Computed values

According to DFT-r2SCAN, Er3Al5O12 in Ia-3d has a length of lattice vector a of 11.934 angstrom. Experiment gives Er3Al5O12 (Ia-3d) a = 11.98 Å (garnet). According to r2SCAN0, diopside (CaMgSi2O6) has a formation enthalpy of -3.3 eV/atom. Measurements on it find a formation enthalpy of -3206.2 kJ/mol (diopside, 298 K).